DFT results

MgHg6Se5Te2 (R3m), -2.4% biaxial strain in the (0001) plane by HSE => calculated band gap 0.0 eV
Pt2Fe7 (P-31m) by HSE (remark: doubtful: the cells may be in different spin or electronic states, so their differences needn't come from the stated change) => volume 13 Å³/atom
RbPtO6I (P312), +1.6% biaxial strain in the (11-20) plane by PET-OMat-S (machine-learned potential) => volume 18 Å³/atom
rubidium lithium magnesium oxide (RbLiMg₃O₄) (Cm, No. 8) by HSE => volume 13 Å³/atom
intermetallic GdIr₃Pt₂ (P6/mmm, No. 191) by GGA-PBEsol => calculated band gap 0.0 eV
cesium barium bromide (CsBaBr₃) (R3̄c, No. 167), in the CsPbBr₃ lattice by r²SCAN => highest zone-centre vibration of the computed cell 178.1 cm⁻¹
Sr2GeSe4 (Ama2) by PBEsol+D3(BJ) => energy of formation -1.3 eV/atom
Mo3Al2GaSb3 (Fmm2) by r²SCAN => volume 17 Å³/atom